Computed values

an independent-particle absorption spectrum (r²SCAN, shifted to HSE06's gap) run on rubidium magnesium antimonide (RbMgSb) (P4/nmm), gap: HSE06, wavelength: 589, thickness: 500 finished: calculated absorption onset relative to the band gap = 0.33 eV, refractive index at 589 nm = 3.17, optical anisotropy Δn (589 nm) = 0.204
an independent-particle absorption spectrum (r²SCAN+rVV10, shifted to HSE06's gap) run on titanium tin oxide (TiSn5O12) (P2/c), gap: HSE06, wavelength: 589, thickness: 500 finished: calculated absorption onset relative to the band gap = 0.20 eV, refractive index at 589 nm = 2.07, optical anisotropy Δn (589 nm) = 0.045
an independent-particle absorption spectrum (r²SCAN, shifted to HSE06's gap) run on silver mercury vanadium oxide (AgHgVO4) (Fdd2), gap: HSE06, wavelength: 355, thickness: 500 finished: calculated absorption onset relative to the band gap = 0.12 eV, refractive index at 355 nm = 2.48, optical anisotropy Δn (355 nm) = 0.478
an independent-particle absorption spectrum (r²SCAN, shifted to HSE06's gap) run on Tl2TiO5 (Pnma), gap: HSE06, wavelength: 589, thickness: 500 finished: calculated absorption onset relative to the band gap = 0.37 eV, refractive index at 589 nm = 2.56, optical anisotropy Δn (589 nm) = 0.048